First-principles data

crystal, space group, method, remark, ΔE relative to Cmcm [meV atom⁻¹]
NbSi, Pm-3m, WC, doubtful: it includes the strain energy of another functional's geometry, 372.0
cubic zirconium monosilicide (ZrSi), #221, PET-OMAD-S (machine-learned potential), -, 570.7